formula & case & functional & remark & transition level above valence band of 4H-SiC (0/-1) [eV] \\
\hline
near-interfacial H_i defect in the SiO2-on-4H-SiC(1-100) structure & 1.8 Å from interface 2 in a-SiO2, bonded to 1 O for q = +1 and to 1 C for q = -1 & TASK & one site in one model; the H stays a proton, with its electrons on the stack's own atoms; not converged with the cell's size; its depth differs with its charge; the same calculation in HSE06 missed its lab check & 0.49 \\